Computed values

Sn₂GeSe₃ (P3m1, trigonal), neutral vacancy on the Se sublattice (site 3 of 3), 24-atom supercell, referenced to the pure elements / DFT (LDA) (remark: doubtful: it includes the strain energy of another functional's geometry) / ΔEf 2.17 eV
Ta2O5 (Cmmm) / hybrid DFT (HSE06) / theoretical widest DOS gap near the Fermi level EF 3.570 eV / theoretical energy gap between occupied and unoccupied states 3.570 eV [observed: Ta2O5 (phase not stated): band gap = 4.1 eV (approximate value)]
SnTaHfS₆ (P3m1, trigonal), neutral vacancy on the Ta sublattice, 36 atoms/cell / r2SCAN+D3(BJ) / average nearest-neighbor outward relaxation at the defect site 0.021 angstrom / maximum atomic displacement in the host lattice 0.134 angstrom
ZrSrGe₂O₇ (C2, monoclinic), Cl on the O site (site 3 of 4), on 1 of 21 sublattice sites / r2SCAN+D3(BJ)-ATM / net spin magnetization integrated over the cell 1 Bohr magnetons / largest on-site spin moment 0.153 Bohr magnetons
C15 Cr₂Ta, Cd on the Ta site, on 1 of 8 sublattice sites / hybrid DFT (HSE06) / substitution energy E_sub 1.74 eV
(101̄0)-oriented Cu₃Co₂Zr₃ surface (P6̄2m, hexagonal), 5.7 Å thick / DFT-PBEsol / DOS within ~0.2 eV of EF 0.864 states/eV per atom
Al₄GaIr (Fddd, orthorhombic), Fe on the Ir site, on 1 of 4 sublattice sites / PET-OMat-S (machine-learned potential) / substitution energy E_sub 2.02 eV
PdTa (P4/nmm, tetragonal), Au on the Pd site, on 1 of 16 sublattice sites / r2SCAN+rVV10 / DOS within ~0.4 eV of EF 0.581 states/eV per atom
LiWF6 (Fm-3m) / rev-vdW-DF2 (remark: doubtful: the average over energy may be far from the value at the Fermi level itself, and can even change the other way) / DOS within ~0.4 eV of EF 0.973 states/eV per atom
NaLi3Mn2Br4Cl4 (Pm) / HLE16 / theoretical band gap Eg 3.53 eV
Mn4Fe8CoNi (C2) / MEAM (force field) / bulk modulus 164 GPa
(100)-oriented Au₅Ni surface (C2/m, monoclinic), 17.5 Å thick / hybrid DFT (HSE06) / DOS within ~0.2 eV of EF 0.351 states/eV per atom
Ca₂Sr₈B₆PN₁₁ (P4mm, tetragonal) / DFT (r2SCAN) / DOS within ~0.4 eV of EF 0.282 states/eV per atom
(100)-oriented BiAuCaSe₃ surface (P2₁/m, monoclinic), 15.1 Å thick / HSEsol / ionization potential (IP) 5.32 eV
Sr₂RbO₆I (R3̄, rhombohedral) / DFT (r2SCAN) / lattice parameter along the a axis 6.297 angstrom / unit-cell parameter c 14.43 angstrom
(100)-oriented GaRh₂YSi surface (P4/nmm, tetragonal), 4.1 Å thick / hybrid DFT (HSE06) (remark: doubtful) / workfunction 4.10 eV